SevenNet-0 (machine-learned potential) run on Ir3Ni4 in Imm2 finished: G_VRH = 65.16 GPa, isotropic Young's modulus in the Voigt–Reuss–Hill (VRH) scheme = 180.6 GPa, Poisson's ratio (Voigt–Reuss–Hill average) = 0.386, v_L (polycrystal) = 4.796 km/s, aggregate shear-wave velocity V_S = 2.068 km/s, Debye characteristic temperature from elastic data = 298.7 K
SevenNet-0 (machine-learned potential) run on Hf6AlGa in P-6m2 finished: G_VRH = 11.06 GPa, isotropic Young's modulus in the Voigt–Reuss–Hill (VRH) scheme = 32.15 GPa, Poisson's ratio (Voigt–Reuss–Hill average) = 0.453, v_L (polycrystal) = 3.293 km/s, aggregate shear-wave velocity V_S = 0.963 km/s, Debye characteristic temperature from elastic data = 119.8 K
PET-MAD-S 1.6 (machine-learned potential) run on CsRbCa2Bi2 in #99 finished: G_VRH = 10.45 GPa, isotropic Young's modulus in the Voigt–Reuss–Hill (VRH) scheme = 25.62 GPa, elastic modulus C11 = 37.07 GPa, elastic modulus C12 = 2.25 GPa, elastic modulus C13 = 9.13 GPa, elastic modulus C33 = 25.21 GPa
PET-OMat-S (machine-learned potential) run on Zr2CoSb in #11 finished: G_VRH = 58.62 GPa, isotropic Young's modulus in the Voigt–Reuss–Hill (VRH) scheme = 150.1 GPa, Poisson's ratio (Voigt–Reuss–Hill average) = 0.280, v_L (polycrystal) = 5.035 km/s, aggregate shear-wave velocity V_S = 2.782 km/s, Debye characteristic temperature from elastic data = 340.5 K